Computed values

[B2GP-PLYP-D3(BJ)//ωB97X-D3(BJ)] MnCl(CO)2⁺ + CO + 2e⁻ channel in electron ionization of gas-phase MnCl(CO)3 (remark: not checked against measurements): minimum energy thermochemically required for the reaction at 0 K = 8.47 eV
[B2GP-PLYP-D3(BJ)//ωB97X-D3(BJ)] the gas-phase dissociative electron attachment e⁻ + Mo(NtBu) → Mo⁻ + NtBu (remark: not checked against measurements; a ground state's spin is unsure; spin-contaminated): minimum energy thermochemically required for the reaction at 0 K = 3.16 eV
[PBE0-D3(BJ)//ωB97X-D3(BJ)] ion-pair process e⁻ + Cu(CO)3 → [Cu(CO)2]⁻ + [CO]⁺ + e⁻ (gas phase) (remark: not checked against measurements): minimum energy thermochemically required for the reaction at 0 K = 14.01 eV
[ωB97M-V//ωB97X-D3(BJ)] gas-phase ion-pair formation e⁻ + CoCp(C2H4)2 → CoCp(C2H4)⁻ + C2H4⁺ + e⁻ (remark: not checked against measurements; the double hybrid and the other functionals disagree): minimum energy thermochemically required for the reaction at 0 K = 10.15 eV
[r2SCAN-D4//ωB97X-D3(BJ)] reaction SeO(OH)(g) + e⁻ → SeO(g) + OH⁻(g) (remark: not checked against measurements): minimum energy thermochemically required for the reaction at 0 K = 0.92 eV
[B2GP-PLYP-D3(BJ)//ωB97X-D3(BJ)] gas-phase ion-pair formation e⁻ + Hf(MeCp)Me → Hf(MeCp)⁺ + CH3⁻ + e⁻ (remark: not checked against measurements; a ground state's spin is unsure): minimum energy thermochemically required for the reaction at 0 K = 8.96 eV
[ωB97M-V//ωB97X-D3(BJ)] the gas-phase dissociative ionization e⁻ + ZrCpCl → ZrCl⁺ + Cp + 2 e⁻ (remark: not checked against measurements): minimum energy thermochemically required for the reaction at 0 K = 11.50 eV
[B2GP-PLYP-D3(BJ)//ωB97X-D3(BJ)] the gas-phase dissociative electron attachment e⁻ + Zn(OiPr)2 → Zn(OiPr)⁻ + OiPr (remark: not checked against measurements): minimum energy thermochemically required for the reaction at 0 K = 2.04 eV
[B2GP-PLYP-D3(BJ)//ωB97X-D3(BJ)] TaO⁺ + OH + 2e⁻ channel in electron ionization of gas-phase TaO(OH) (remark: not checked against measurements): minimum energy thermochemically required for the reaction at 0 K = 12.84 eV
[ωB97M-V//ωB97X-D3(BJ)] gas-phase ion-pair formation e⁻ + Si(SiMe3)Cl2 → SiCl2⁻ + SiMe3⁺ + e⁻ (remark: not checked against measurements): minimum energy thermochemically required for the reaction at 0 K = 6.66 eV
[B2GP-PLYP-D3(BJ)//ωB97X-D3(BJ)] reaction InFCl2(g) + e⁻ → InFCl(g) + Cl⁻(g) (remark: not checked against measurements): minimum energy thermochemically required for the reaction at 0 K = 0.06 eV
[CCSD(T)//ωB97X-D3(BJ)] dissociative attachment process e + CF3OCHF2 → H + CF3OCF2⁻ in the gas phase, parent molecule: difluoromethyl trifluoromethyl ether (remark: not checked against measurements): minimum energy thermochemically required for the reaction at 0 K = 2.21 eV
[PBE0-D3(BJ)//ωB97X-D3(BJ)] gas-phase dissociative electron attachment e⁻ + SnMe2(OMe)2 → SnMe2(OMe)⁻ + OCH3 (remark: not checked against measurements): minimum energy thermochemically required for the reaction at 0 K = 1.40 eV
[r2SCAN-D4//ωB97X-D3(BJ)] electron-impact ion-pair formation of Fe⁺ and F⁻ from gas-phase FeF (remark: not checked against measurements; a ground state's spin is unsure): minimum energy thermochemically required for the reaction at 0 K = 9.51 eV
[PBE0-D3(BJ)//ωB97X-D3(BJ)] reaction HfOF(g) + e⁻ → HfF⁺(g) + O(g) + 2e⁻ (remark: not checked against measurements): minimum energy thermochemically required for the reaction at 0 K = 14.41 eV
[PBE0-D3(BJ)//ωB97X-D3(BJ)] the gas-phase ion-pair formation e⁻ + IrCl2(NH2) → IrCl2⁻ + NH2⁺ + e⁻ (remark: not checked against measurements): minimum energy thermochemically required for the reaction at 0 K = 10.85 eV
[PBE0-D3(BJ)//ωB97X-D3(BJ)] electron-impact fragmentation of WSF2 gas into the cation WSF⁺ and the atomic anion F⁻ (remark: not checked against measurements): minimum energy thermochemically required for the reaction at 0 K = 11.11 eV
[r2SCAN-D4//ωB97X-D3(BJ)] gas-phase dissociative ionization e⁻ + PO(OMe) → PO + OCH3⁺ (rearranged) + 2 e⁻ (remark: not checked against measurements): minimum energy thermochemically required for the reaction at 0 K = 11.56 eV
[B2GP-PLYP-D3(BJ)//ωB97X-D3(BJ)] the gas-phase dissociative electron attachment e⁻ + AlMe2(O2CH) → AlMe2 + O2CH⁻ (remark: not checked against measurements): minimum energy thermochemically required for the reaction at 0 K = 2.52 eV
[r2SCAN-D4//ωB97X-D3(BJ)] gas-phase dissociative ionization e⁻ + Si(tBu)F3 → SiF3 + tBu⁺ + 2 e⁻ (remark: not checked against measurements): minimum energy thermochemically required for the reaction at 0 K = 10.31 eV
[ωB97M-V//ωB97X-D3(BJ)] gas-phase dissociative ionization e⁻ + TaCl5(thf) → TaCl5 + THF⁺ + 2 e⁻, thf: tetrahydrofuran (remark: not checked against measurements): minimum energy thermochemically required for the reaction at 0 K = 10.38 eV
[PBE0-D3(BJ)//ωB97X-D3(BJ)] reaction SnHCl(g) + e⁻ → SnCl(g) + H⁻(g) (remark: not checked against measurements): minimum energy thermochemically required for the reaction at 0 K = 1.84 eV
[PBE0-D3(BJ)//ωB97X-D3(BJ)] the gas-phase dissociative ionization e⁻ + PH2(OSiMe3) → PH2⁺ + OSiMe3 + 2 e⁻ (remark: not checked against measurements): minimum energy thermochemically required for the reaction at 0 K = 13.79 eV
[B2GP-PLYP-D3(BJ)//ωB97X-D3(BJ)] the gas-phase ion-pair formation e⁻ + OsMe3 → OsMe2⁺ + CH3⁻ + e⁻ (remark: not checked against measurements): minimum energy thermochemically required for the reaction at 0 K = 10.18 eV